With LAK on r2SCAN geometries, we obtain for a Ga atom (neighbours O at 1.87, 1.90, 1.91 and 1.94 Å; nearest metal Ga at 2.69 Å; 1.67 Å from the defect) at an O vacancy (charge +1; the missing O was bonded to 2 Ga; nearest metals Ga at 1.7 Å, Ga at 1.9 Å, Ga at 3.0 Å, Ga at 3.5 Å and Ga at 3.6 Å) in amorphous Ga2O3 (remark: not checked against measurements; a learned potential made the glass; the isotropic part lacks core polarization; this form is never the stable one in HSE06) a Ga-69 isotropic HFCC of 112 MHz, a ⁶⁹Ga principal hyperfine coupling (smallest in magnitude) of 95.0 MHz, a principal value of A(⁶⁹Ga) with the second-largest magnitude of 97.0 MHz and a ⁶⁹Ga HFC tensor principal value of greatest magnitude of 144 MHz.